DFT results

* La2PdScO6 in C2/m: HSE06 sizes of the largest moments within atomic spheres (Pd) 0.56 μB, sizes of the largest moments within atomic spheres (O) 0.14 μB
* CuTh2(PO4)3 in C2/c: r²SCAN energy above hull 0.0 meV/atom, cohesive energy 6.25 eV/atom, density 5.40 g/cm³, formation energy with spin-orbit coupling -2.919 eV/atom